Computed values

HSE06+D3 gives MgGa2SeS3 in Pnma, No. 62 a calculated E_gap of 2.93 eV.
the study of doping limits (r²SCAN+rVV10, against HSE06's band edges) predicts that Cs2GeTeSe2 in C2/m, No. 12 has an upper limit of the Fermi level under n-type doping, measured down from the CBM of -0.29 eV.
r2SCAN meta-GGA predicts that the (102) SrLaZnTaO6 surface in P2_1, No. 4 has a surface formation energy of 1.28 J/m².
r²SCAN+rVV10 gives Tl5Cu4Sc10S20 in Cmcm, No. 63 an enthalpy of formation of -1.56 eV/atom.
r2SCAN meta-GGA gives the (01-18) Ni2Cu2Zn3Sn surface in R-3m, No. 166 a r2SCAN energy change on adsorption of H2 without dissociation of -0.13 eV.
RPBE predicts that the (010) Lu7ZrNiCuGe6 surface in P-1, No. 2 has a RPBE ΔE_ads(*N) of -0.81 eV.
the study of adsorption in HSE06+D4 (starting from r²SCAN+rVV10's structures) gives the (001) Na4CuSc2In3ZrS12 surface in C2/m, No. 12 (slab: large) a HSE06-D4 adsorption energy of CO of -0.91 eV.
r²SCAN+rVV10 gives RbLi2Te in R3m, No. 160 an enthalpy of formation of -0.77 eV/atom.